transition-state theory on rev-vdW-DF2//r2SCAN+rVV10 (no better than guessing on published processes) run on bare Ru(0001) versus amorphous HfO2 with 6.7 OH per nm², initial uptake of tetrakis(dimethylamido)hafnium after the inhibitor iodoethane (100 Pa; a layer with a one-molecule gap in each cell wherever it stays), precursor at 10 Pa (remark: this method missed its lab check on sticking probabilities; first steps on ideal surfaces, not a film's selectivity; one patch of a glass that a learned potential made; this approach missed its lab check on selectivity; uptake on HfO2 may be too low; uptake on Ru(0001) may be too high) finished: log10 of the uptake rate on Ru(0001) over that on HfO2 (150 °C) = -4.2, log10 of the uptake rate on Ru(0001) over that on HfO2 (250 °C) = -5.4, log10 of the uptake rate on Ru(0001) over that on HfO2 (350 °C) = -6.1